crystal  system  theory  remark  lattice thermal conductivity reduction at room temperature [%]  excess thermal resistivity at room temperature [m K/kW]
4H-SiC  tantalum at the carbon position, 4H, C(k) site, q = +3, off-center Ta (vacancy-interstitial-like), no phonon-carrier scattering, n_def = 1×10²⁰ cm⁻³, orientational average  HSE06 (partly with r²SCAN force constants) + T-matrix and Boltzmann transport  the same calculation in r2SCAN missed its lab check on dopants that give free carriers; the defect's scattering is probably a little low; from a small supercell, whose images affect the defect strongly  80  8.3